First-principles data

* intermetallic Sr5Au5Zn2 in C2/m, No. 12: r²SCAN width of the hyperbolic frequency range 0.00 eV, interband ε_2 averaged over 800–2500 nm 35
* La6ZrO12 in R-3: r²SCAN minimum Zr–O interatomic distance 2.14 angstrom, minimum La–O interatomic distance 2.38 angstrom
* intermetallic Sr3Mg7Au4 in C2/m, No. 12: r²SCAN D(E_F) 0.53 per eV per atom
* intermetallic FeAu5 in P-62m, No. 189: r²SCAN unscreened free-carrier plasma energy ħω_p 6.66 eV, lowest of the three principal unscreened plasma energies 6.44 eV, plasmonic FOM (−Re ε/Im ε) at 633 nm 0.69, fraction of incident sunlight absorbed by an opaque specimen 30 %, VLT (10 nm film) 30 %, width of the hyperbolic frequency range 0.00 eV
* La2Ni4AlGe3 (lanthanum nickel aluminum germanide) in P-4m2, No. 115: r²SCAN 5d orbital population per La atom (occupied states) 2.3, centre of gravity of the occupied La 5d states with respect to the Fermi energy -2.67 eV, 4f orbital population per La atom (occupied states) 0.2, centre of gravity of the occupied La 4f states with respect to the Fermi energy -1.83 eV, 3d orbital population per Ni atom (occupied states) 8.9, centre of gravity of the occupied Ni 3d states with respect to the Fermi energy -1.94 eV
* LaSc2Rh in P4/mmm: r²SCAN lightness in the CIE L*a*b* color space 83, CIE a* -4, b* value 5, C* value in CIELAB color space 6
* intermetallic LaIr2Al5 in Immm, No. 71: r²SCAN ratio of absorption cross-section to particle volume for a small sphere suspended in water at wavelengths of 400 to 700 nm 20 μm²/μm³, ratio of absorption cross-section to particle volume for a small sphere suspended in water at wavelengths of 700 to 1350 nm 5.5 μm²/μm³
* intermetallic BaAgGaSn2 in I-4m2, No. 119: r²SCAN volume per atom 27.3 A^3/atom
* intermetallic MgPd2ZnAl2 in P-3m1, No. 164: r²SCAN 4d orbital population per Pd atom (occupied states) 9.5, centre of gravity of the occupied Pd 4d states with respect to the Fermi energy -4.04 eV, 3d orbital population per Zn atom (occupied states) 9.9, centre of gravity of the occupied Zn 3d states with respect to the Fermi energy -8.29 eV, 3p orbital population per Al atom (occupied states) 2.7, centre of gravity of the occupied Al 3p states with respect to the Fermi energy -3.94 eV
* Pb4Ga4GeS12 in P-421c, No. 114: r²SCAN bulk elastic modulus 29 GPa
* LiBaScSe3 in Cmcm: r²SCAN magnitude of the Ba quadrupole coupling constant 12.1 MHz, max. NQR freq. (Ba) 6.13 MHz, principal EFG component V_zz at the Sc site 0.62 ×10²¹ V/m², quadrupole asymmetry parameter for scandium 0.15, magnitude of the Sc quadrupole coupling constant 3.28 MHz, max. NQR freq. (Sc) 0.701 MHz
* intermetallic Y4ScAl5 in P4/mmm, No. 123: r²SCAN reflectivity at 450 nm 58 %, reflectivity at 550 nm 61 %, reflectivity at 633 nm 62 %, reflectivity at 650 nm 62 %
* intermetallic CoRh5Ir4 in P4/mmm, No. 123: r²SCAN largest sphere-integrated spin magnetic moment 2.19 μB
* CsKLi4Sb2 (cesium potassium lithium antimonide) in Pmm2, No. 25: r²SCAN+rVV10 shortest Li–Li distance 2.77 angstrom, minimum Li–Sb interatomic distance 2.79 angstrom, minimum Cs–Li interatomic distance 3.57 angstrom, minimum K–Li interatomic distance 3.57 angstrom
* intermetallic Mg6InAl in P4/mmm, No. 123: r²SCAN bulk elastic modulus 46 GPa
* intermetallic Y3Pd3Al in Cmcm, No. 63: r²SCAN Re ε_r at 633 nm wavelength -9.0, ε_2 at 633 nm 12
* Ba4InIrO8 (barium indium iridium oxide) in Cmmm, No. 65: r²SCAN m_e* (DOS) 15 m_e, effective density of states for electrons at T = 300 K 1.4e+21 per cm³, CB1–CB2 separation within the CBM spin channel 0.00 eV, effective mass (holes) 5.1 m_e, hole DOS effective mass 6.5 m_e, effective DOS N_v (T = 300 K) 4.2e+20 per cm³
* Mg5SnO4(BO3)2 in C2/m, No. 12: r²SCAN CBM effective mass 0.47 m_e
* intermetallic Ca3Pt3Ga in Cmcm, No. 63: r²SCAN D(E_F) 0.39 per eV per atom
* Ag3NpSe4 in C2/m: HSE06 calculated E_gap 0.00 eV
* AuSb (gold antimonide) in Cm, No. 8: r²SCAN reflectivity at 450 nm 83 %, reflectivity at 550 nm 83 %, reflectivity at 633 nm 82 %, reflectivity at 650 nm 82 %
* intermetallic Cu10In7 in C2/m, No. 12: r²SCAN shortest Cu–Cu distance 2.52 angstrom, minimum Cu–In interatomic distance 2.59 angstrom
* La2YTe4 in I-42d: r²SCAN+rVV10 Re ε_r at 633 nm wavelength 11, ε_2 at 633 nm 2.4
* ZnBeGe2N4 in I-4, No. 82: r²SCAN m_e* (DOS) 0.26 m_e, effective density of states for electrons at T = 300 K 3.4e+18 per cm³, spacing of the two lowest CBs 0.90 eV, effective mass (holes) 0.91 m_e, hole DOS effective mass 2.3 m_e, effective DOS N_v (T = 300 K) 8.9e+19 per cm³
* HfZrPd2Au2In2 in P-4m2, No. 115: r²SCAN lightness in the CIE L*a*b* color space 72, CIE a* 1, b* value 2, C* value in CIELAB color space 2
* C10H8I3N2Sb in P-1, No. 2: r²SCAN+rVV10 shifted to the HSE06 gap static refractive index n(0) 2.15, high-frequency dielectric constant 4.61, real refractive index (589 nm) 2.33, Δn(λ → ∞) 0.208, refractive-index anisotropy at 589 nm 0.319, direct optical absorption onset E_onset at 1 μm⁻¹ 2.43 eV
* NaIn2VCl6 (sodium indium vanadium chloride) in Pnnm, No. 58: r²SCAN+U+rVV10 site-averaged V spin moment (incl. induced contributions) 2 μB
* Ti3Nb2Si4 (titanium niobium silicide) in P21/c, No. 14: r²SCAN ratio of absorption cross-section to particle volume for a small sphere suspended in water at wavelengths of 400 to 700 nm 15 μm²/μm³, ratio of absorption cross-section to particle volume for a small sphere suspended in water at wavelengths of 700 to 1350 nm 4.7 μm²/μm³
* La2BiO5 in C2: r²SCAN+SOC spin-orbit-induced spin splitting in the valence band 71 meV, SOC-induced conduction-band spin splitting 0.00 meV, spin-splitting parameter α of the conduction band 0.07 eV Å
* intermetallic La2Cu5Ga in Cmcm, No. 63: r²SCAN N_5d(E_F) of La in states/(eV·La atom) 1.04, N_4f(E_F) of La in states/(eV·La atom) 0.11, N_3d(E_F) of Cu in states/(eV·Cu atom) 0.11, N_4s(E_F) of Ga in states/(eV·Ga atom) 0.058, N_4p(E_F) of Ga in states/(eV·Ga atom) 1.28
* NiVTe2 (nickel vanadium telluride) in Cmce, No. 64: r²SCAN+rVV10 3d orbital population per Ni atom (occupied states) 8.9, centre of gravity of the occupied Ni 3d states with respect to the Fermi energy -2.24 eV, 3d orbital population per V atom (occupied states) 3.9, centre of gravity of the occupied V 3d states with respect to the Fermi energy -1.84 eV, 5s orbital population per Te atom (occupied states) 1.8, centre of gravity of the occupied Te 5s states with respect to the Fermi energy -11.78 eV
* intermetallic Ca2Au2Bi in P4/mbm, No. 127: r²SCAN+rVV10 wavelength of the reflectance dip 470 nm, minimum reflectance of the dip 46 %